| Formula | Space group | System | Functional | Energy of substitution [eV] |
|---|---|---|---|---|
| trigonal Fe₂Si₃ | P3̄m1, trigonal | Al(Fe) center, 1 out of 18 | HSE06 | -0.69 |
| hexagonal ZrAgAl | P6₃/mmc, hexagonal | Zn(Al) center, 1 out of 12 | HSE06 | 0.50 |
| monoclinic TiPd₂Au₄ | C2/m, monoclinic | Mo(Ti) center, 1 out of 4 | r²SCAN | 2.49 |
| phi-AgIn₂ | - | vanadium atom occupying an In lattice site, 1 out of 16 | PBEsol | 1.66 |